Calculated properties

With PBEsol on HSE06 bands + SOC, we obtain for scandium gallium aluminum nitride (ScGaAl2N4) (Pm) (-1.5% biaxial strain in the (100) plane) an electron mobility at 300 K (mean over directions) of 593.4 cm²/(V s), an electron mobility at 300 K (in the strained plane, on average) of 715.0 cm²/(V s) and an electron mobility at 300 K (normal to the strained plane) of 350.2 cm²/(V s).
With PBEsol on HSE06 bands + SOC, we obtain for AlB2N2P (I-4m2) (+1.5% uniaxial strain along [001]) an electron mobility at 300 K (mean over directions) of 381.1 cm²/(V s), an electron mobility at 300 K (along the stress) of 119.3 cm²/(V s), an electron mobility at 300 K (across the stress, on average) of 512.0 cm²/(V s), a hole mobility at 300 K (mean over directions) of 146.5 cm²/(V s), a hole mobility at 300 K (along the stress) of 72.30 cm²/(V s) and a hole mobility at 300 K (across the stress, on average) of 183.6 cm²/(V s).
With PBEsol on HSE06 bands + SOC, we obtain for BeZnSeTe (R3m) (+1.5% uniaxial strain along [1-100]) an electron mobility at 300 K (mean over directions) of 666.8 cm²/(V s), an electron mobility at 300 K (along the stress) of 678.8 cm²/(V s), an electron mobility at 300 K (across the stress, on average) of 660.8 cm²/(V s), a hole mobility at 300 K (mean over directions) of 187.4 cm²/(V s), a hole mobility at 300 K (along the stress) of 197.9 cm²/(V s) and a hole mobility at 300 K (across the stress, on average) of 182.2 cm²/(V s).
With PBEsol on HSE06 bands + SOC, we obtain for AlSiCN (P3m1) (-2.4% uniaxial strain along [11-20]) an electron mobility at 300 K (mean over directions) of 542.0 cm²/(V s), an electron mobility at 300 K (along the stress) of 485.4 cm²/(V s), an electron mobility at 300 K (across the stress, on average) of 570.3 cm²/(V s), a hole mobility at 300 K (mean over directions) of 146.2 cm²/(V s) and a hole mobility at 300 K (along the stress) of 328.4 cm²/(V s).